DFT results

[HSE] Sm2CrMoO8 in I-4m2 (remark: doubtful: it includes the strain energy of another functional's geometry): mixing enthalpy with respect to I41/amd SmCrO4 and I41/amd SmMoO4 = 15.82 meV per atom